Simulation summary

We ran transition-state theory on r2SCAN+rVV10 (no better than guessing on published processes) on the initial uptake of tetrakis(dimethylamido)hafnium after the inhibitor bis(dimethylamino)dimethylsilane (100 Pa; a full layer wherever it stays) on uncovered W(110) compared with OH/NH-terminated β-Si3N4(0001) (6.0 and 6.0 per nm² respectively) (precursor at 10 Pa) (remark: this method missed its lab check on sticking probabilities; first steps on ideal surfaces, not a film's selectivity; the slab has a lower form; this approach missed its lab check on selectivity; uptake on W(110) may be too high; uptake on hydroxylated Si3N4 is rough) and found that its log₁₀ of the uptake selectivity ratio, W(110) over hydroxylated Si3N4, at 150 °C is 8.3, its log₁₀ of the uptake selectivity ratio, W(110) over hydroxylated Si3N4, at 250 °C is 5.9 and its log₁₀ of the uptake selectivity ratio, W(110) over hydroxylated Si3N4, at 350 °C is 4.4.